Calculated properties

Cu replacing Co (Cu_Co) in FeCo₂Pt₅Ni₂ (P4/mmm) (x_Cu = 10%) was studied in DFT (r2SCAN), where its lattice constant a equals 2.704 Å, its lattice constant c equals 18.32 Å, its mean distance from the doped site to its 12 nearest neighbours equals 2.684 Å and its change in volume per atom equals 0.213 %. Within DFT (r2SCAN), zirconium orthogermanate (C2/c) is found to have a lattice constant a of 6.897 Å, a lattice constant b of 10.59 Å and a lattice constant c of 4.877 Å. Cd replacing Zn (Cd_Zn) in CaZnF₅ (C2/c) (1 of 4 replaced) was studied in DFT (r2SCAN), where its lattice constant a equals 9.062 Å, its lattice constant b equals 6.458 Å, its lattice constant c equals 7.799 Å, its mean distance from the doped site to its 6 nearest neighbours equals 2.097 Å and its change in volume per atom equals 3.550 %. HfTiSnS₆ (Cm) was studied in r2SCAN+D3(BJ), where its lattice constant a equals 13.20 Å, its lattice constant b equals 3.568 Å and its lattice constant c equals 8.631 Å. Within DFT (r2SCAN), Sr₂RhGa (R3m) is found to have a lattice constant a of 4.293 Å, a lattice constant c of 24.78 Å, a density of 4.381 g/cm³, a mean distance to the nearest neighbour of 2.869 Å and a shortest distance between two atoms of 2.479 Å. Within hybrid DFT (HSE06), MgHg₂Zn₂S₅ (R3m) is found to have a lattice constant a of 4.005 Å and a lattice constant c of 49.32 Å. Within DFT (r2SCAN), Lu₂Pt (Pnma) is found to have a lattice constant a of 6.961 Å, a lattice constant b of 4.654 Å, a lattice constant c of 8.554 Å, a density of 13.06 g/cm³, a mean distance to the nearest neighbour of 2.787 Å and a shortest distance between two atoms of 2.777 Å. Within DFT (r2SCAN), Sn replacing Ga (Sn_Ga) in ordered Sc₃In₀.₅Ga₀.₅ (P4/mmm) (1 of 4 replaced) is found to have a lattice constant a of 4.472 Å, a lattice constant c of 8.920 Å, a mean distance from the doped site to its 12 nearest neighbours of 3.166 Å and a change in volume per atom of 1.104 %. Within DFT (r2SCAN), μ-phase Ta₇Ni₆ is found to have a lattice constant a of 4.897 Å, a lattice constant c of 26.76 Å, a density of 14.51 g/cm³, a mean distance to the nearest neighbour of 2.555 Å and a shortest distance between two atoms of 2.402 Å. Sn₂GeSeTe₂ (P3m1) was studied in DFT (r2SCAN), where its lattice constant a equals 4.298 Å and its lattice constant c equals 22.26 Å. Hf replacing Sc (Hf_Sc) in CsCl-type ScAu (1 of 16 replaced) was studied in DFT (r2SCAN), where its lattice constant a equals 3.386 Å, its mean distance from the doped site to its 8 nearest neighbours equals 2.882 Å and its change in volume per atom equals 0.154 %. Within DFT (r2SCAN), Ge replacing In (Ge_In) (site 2 of 2) in InAl₂As₃ (P1) (1 of 4 replaced) is found to have a lattice constant a of 4.083 Å, a lattice constant b of 7.159 Å, a lattice constant c of 10.82 Å, a mean distance from the doped site to its 4 nearest neighbours of 2.530 Å and a change in volume per atom of -1.047 %. Within r2SCAN+D3(BJ), HfZr₂Se₆ (P-31m) is found to have a lattice constant a of 6.533 Å and a lattice constant c of 6.181 Å. As substituting for Si (site 5 of 7) in SnSi7 (P2/m) (1 in 28) was studied in DFT (r2SCAN), where its lattice constant a equals 6.852 Å, its lattice constant b equals 3.957 Å, its lattice constant c equals 13.06 Å, its mean distance from the doped site to its 4 nearest neighbours equals 2.518 Å and its change in volume per atom equals 0.239 %. Within DFT (r2SCAN), Zr substituting for Hf in HfTiNi2Ge4 (P4mm) (1 in 4) is found to have a lattice constant a of 3.747 Å, a lattice constant c of 8.654 Å, a mean distance from the doped site to its 12 nearest neighbours of 2.880 Å and a change in volume per atom of 0.311 %. Sb replacing Si (Sb_Si) in strontium calcium orthosilicate (P2₁/m) (1 of 4 replaced) was studied in hybrid DFT (HSE06), where its lattice constant a equals 5.649 Å, its lattice constant b equals 5.792 Å, its lattice constant c equals 6.745 Å, its mean distance from the doped site to its 4 nearest neighbours equals 1.955 Å and its change in volume per atom equals 5.662 %.